{"formula": "gaseous LaCp2(SiH3)", "case": "name: bis(cyclopentadienyl)(silyl)lanthanum", "xc": "ωB97M-V//ωB97X-D3(BJ)", "positive-ion energy change on relaxing from the neutral's geometry (ion undergoes rearrangement) [eV]": -0.64, "anion relaxation energy (E_relaxed − E_neutral geometry) [eV]": -0.12}
{"formula": "gaseous InCl2(NiPr2)", "case": "name: dichloro(diisopropylamido)indium", "xc": "ωB97M-V//ωB97X-D3(BJ)", "remark": "the ion is at best metastable", "change in cation energy upon geometry optimization from the neutral structure [eV]": -0.60}